DFT results

When Ti4C2PSe (space group P-6m2) is calculated with MACE-MPA-0 (machine-learned potential), the single-crystal elastic constant C44 is 139.1 GPa, the Poisson's ratio (Voigt–Reuss–Hill average) is 0.226, the polycrystalline P-wave velocity is 7.983 km/s, the transverse elastic wave velocity in the polycrystal is 4.748 km/s and the Debye temperature derived from elastic moduli is 665.3 K.
We ran r²SCAN on cubic Ni₃AuC (space group Pm3̄m) (on the lattice of Ni3AuO) and found that its single-crystal elastic constant C44 is 54.17 GPa, its max. atomic spin moment m_s is 0.294 μ_B, its Poisson's ratio (Voigt–Reuss–Hill average) is 0.352, its polycrystalline P-wave velocity is 5.091 km/s, its transverse elastic wave velocity in the polycrystal is 2.435 km/s and its Debye temperature derived from elastic moduli is 363.3 K.
We ran MACE-MPA-0 (machine-learned potential) on trigonal Sr₂CdZnO₂Se₂ (space group P3m1) (on the lattice of Sr2CdZnO2S2) and found that its single-crystal elastic constant C44 is 30.27 GPa, its Poisson's ratio (Voigt–Reuss–Hill average) is 0.347, its polycrystalline P-wave velocity is 4.567 km/s, its transverse elastic wave velocity in the polycrystal is 2.211 km/s and its Debye temperature derived from elastic moduli is 269.1 K.
We ran PET-OMAD-S (machine-learned potential) on rhombohedral Mg₄Au₃Ga (space group R3̄m) and found that its single-crystal elastic constant C44 is 21.16 GPa, its Poisson's ratio (Voigt–Reuss–Hill average) is 0.359, its polycrystalline P-wave velocity is 3.450 km/s, its transverse elastic wave velocity in the polycrystal is 1.619 km/s and its Debye temperature derived from elastic moduli is 209.2 K.
We ran PET-OMat-S (machine-learned potential) on NaBrI6 (space group R-3m) and found that its single-crystal elastic constant C44 is 10.39 GPa, its Poisson's ratio (Voigt–Reuss–Hill average) is 0.331, its polycrystalline P-wave velocity is 2.189 km/s, its transverse elastic wave velocity in the polycrystal is 1.101 km/s and its Debye temperature derived from elastic moduli is 100.5 K.
We ran r²SCAN on cubic Fr₂PdF₆ (space group Fm3̄m) and found that its single-crystal elastic constant C44 is 6.70 GPa, its Poisson's ratio (Voigt–Reuss–Hill average) is 0.336, its polycrystalline P-wave velocity is 2.159 km/s, its transverse elastic wave velocity in the polycrystal is 1.074 km/s and its Debye temperature derived from elastic moduli is 129.1 K.
We ran PET-OMat-S (machine-learned potential) on tetragonal CoIr₅Si₃ (space group I4̄m2) and found that its single-crystal elastic constant C44 is 20.53 GPa, its Poisson's ratio (Voigt–Reuss–Hill average) is 0.410, its polycrystalline P-wave velocity is 4.521 km/s, its transverse elastic wave velocity in the polycrystal is 1.769 km/s and its Debye temperature derived from elastic moduli is 243.9 K.
We ran SevenNet-l3i5 (machine-learned potential) on NbVInC (space group P-3m1) and found that its single-crystal elastic constant C44 is 60.33 GPa, its Poisson's ratio (Voigt–Reuss–Hill average) is 0.335, its polycrystalline P-wave velocity is 5.781 km/s, its transverse elastic wave velocity in the polycrystal is 2.879 km/s and its Debye temperature derived from elastic moduli is 391.0 K.
When tetragonal Cs₂MnF₄ (space group I4/mmm) is calculated with N12, the single-crystal elastic constant C44 is 11.52 GPa, the max. atomic spin moment m_s is 4.526 μ_B, the Poisson's ratio (Voigt–Reuss–Hill average) is 0.294, the polycrystalline P-wave velocity is 3.357 km/s, the transverse elastic wave velocity in the polycrystal is 1.814 km/s and the Debye temperature derived from elastic moduli is 224.4 K.
When tetragonal Hf₂VPt (space group P4/mmm) is calculated with GGA-PBEsol (remark: doubtful: differences from other cells or methods may come from unequal k-meshes, smearings or other settings), the single-crystal elastic constant C44 is 77.09 GPa.
We ran GGA-PBEsol on hexagonal Nb₄Zn₃ (space group P6/mmm) (on the lattice of Nb4Al3) and found that its single-crystal elastic constant C44 is 80.75 GPa, its Poisson's ratio (Voigt–Reuss–Hill average) is 0.233, its polycrystalline P-wave velocity is 5.649 km/s, its transverse elastic wave velocity in the polycrystal is 3.331 km/s and its Debye temperature derived from elastic moduli is 432.2 K.
We ran SevenNet-l3i5 (machine-learned potential) on Sr3NiN2O (space group P4/mmm) (remark: not the ground state) and found that its single-crystal elastic constant C44 is 30.36 GPa, its Poisson's ratio (Voigt–Reuss–Hill average) is 0.277, its polycrystalline P-wave velocity is 5.079 km/s, its transverse elastic wave velocity in the polycrystal is 2.819 km/s and its Debye temperature derived from elastic moduli is 353.8 K.
When trigonal In₄Ga₂P₃As₃ (space group P3m1) is calculated with GAM, the single-crystal elastic constant C44 is 29.39 GPa, the Poisson's ratio (Voigt–Reuss–Hill average) is 0.236, the empirical Vickers hardness estimate is 4.913 GPa, the polycrystalline P-wave velocity is 4.445 km/s, the transverse elastic wave velocity in the polycrystal is 2.614 km/s and the Debye temperature derived from elastic moduli is 288.8 K.
When rhombohedral Mo₆Ru₇ (space group R3̄m) is calculated with PET-OMat-S (machine-learned potential), the single-crystal elastic constant C44 is 59.40 GPa, the Poisson's ratio (Voigt–Reuss–Hill average) is 0.359, the polycrystalline P-wave velocity is 5.841 km/s, the transverse elastic wave velocity in the polycrystal is 2.739 km/s and the Debye temperature derived from elastic moduli is 371.7 K.
When rhombohedral FeBi₂PbO₆ (space group R3) (R3 order with 29% unlike pairs) is calculated with PET-OMat-S (machine-learned potential), the single-crystal elastic constant C44 is 30.10 GPa, the ω_max(Γ) of the simulation cell is 563.4 cm^-1, the energy difference ΔE with respect to the R3 arrangement having 100% dissimilar-atom pairs is -22.54 meV/atom, the Poisson's ratio (Voigt–Reuss–Hill average) is 0.344, the polycrystalline P-wave velocity is 3.848 km/s and the transverse elastic wave velocity in the polycrystal is 1.875 km/s.
When tetragonal Ba₅Si (space group P4/mmm) is calculated with PET-OMat-S (machine-learned potential), the single-crystal elastic constant C44 is 8.03 GPa, the Poisson's ratio (Voigt–Reuss–Hill average) is 0.234, the polycrystalline P-wave velocity is 2.313 km/s, the transverse elastic wave velocity in the polycrystal is 1.362 km/s and the Debye temperature derived from elastic moduli is 119.9 K.
We ran EAM (force field) on tetragonal CoPd₄Ni₂Fe (space group P4mm) and found that its single-crystal elastic constant C44 is 84.65 GPa, its Poisson's ratio (Voigt–Reuss–Hill average) is 0.356, its polycrystalline P-wave velocity is 4.822 km/s, its transverse elastic wave velocity in the polycrystal is 2.279 km/s and its Debye temperature derived from elastic moduli is 323.0 K.
We ran PET-MAD-S 1.6 (machine-learned potential) on tetragonal NbPd (space group P4/nmm) and found that its single-crystal elastic constant C44 is 70.41 GPa and its Poisson's ratio (Voigt–Reuss–Hill average) is 0.413.
We ran r²SCAN on cubic RuCuP (space group F4̄3m) (on the lattice of RuPtP) and found that its single-crystal elastic constant C44 is 54.45 GPa, its Poisson's ratio (Voigt–Reuss–Hill average) is 0.332, its polycrystalline P-wave velocity is 5.307 km/s, its transverse elastic wave velocity in the polycrystal is 2.663 km/s and its Debye temperature derived from elastic moduli is 365.2 K.
When MgCdZn2O4 (space group R3m) is calculated with MACE-MPA-0 (machine-learned potential), the single-crystal elastic constant C44 is 28.21 GPa, the Poisson's ratio (Voigt–Reuss–Hill average) is 0.353, the polycrystalline P-wave velocity is 5.460 km/s, the transverse elastic wave velocity in the polycrystal is 2.601 km/s and the Debye temperature derived from elastic moduli is 366.6 K.
We ran EAM (force field) on tetragonal CoPt₃ (space group I4/mmm) and found that its single-crystal elastic constant C44 is 103.7 GPa, its Poisson's ratio (Voigt–Reuss–Hill average) is 0.373, its polycrystalline P-wave velocity is 4.518 km/s, its transverse elastic wave velocity in the polycrystal is 2.033 km/s and its Debye temperature derived from elastic moduli is 283.6 K.
We ran EAM (force field) on tetragonal Co₃Pd₅ (space group P4/mmm) and found that its single-crystal elastic constant C44 is 91.41 GPa, its Poisson's ratio (Voigt–Reuss–Hill average) is 0.358, its polycrystalline P-wave velocity is 5.075 km/s, its transverse elastic wave velocity in the polycrystal is 2.389 km/s and its Debye temperature derived from elastic moduli is 335.6 K.
When tetragonal YPd₅Al₄ (space group P4/mmm) (on the lattice of ScPd5Al4) is calculated with PET-OMat-S (machine-learned potential), the single-crystal elastic constant C44 is 66.79 GPa, the Poisson's ratio (Voigt–Reuss–Hill average) is 0.352, the polycrystalline P-wave velocity is 5.232 km/s, the transverse elastic wave velocity in the polycrystal is 2.501 km/s and the Debye temperature derived from elastic moduli is 337.6 K.
We ran MACE-MPA-0 (machine-learned potential) on rhombohedral MgZn₄Se₂Te₃ (space group R3m) and found that its single-crystal elastic constant C44 is 15.25 GPa, its Poisson's ratio (Voigt–Reuss–Hill average) is 0.318, its polycrystalline P-wave velocity is 3.799 km/s, its transverse elastic wave velocity in the polycrystal is 1.963 km/s and its Debye temperature derived from elastic moduli is 214.7 K.